First-principles data

Within r2SCAN, In2O(PO4) (space group P-1) is found to have a r2SCAN gap without SOC of 2.74 eV. Within r2SCAN, RbKSiTe2S (space group C2/m) is found to have a r2SCAN gap without SOC of 2.04 eV. Sr2OsO6 (space group P21/c) was studied in r2SCAN, where its r2SCAN gap without SOC equals 1.49 eV. C5H11NO (space group P21/c) was studied in r2SCAN, where its r2SCAN gap without SOC equals 5.54 eV.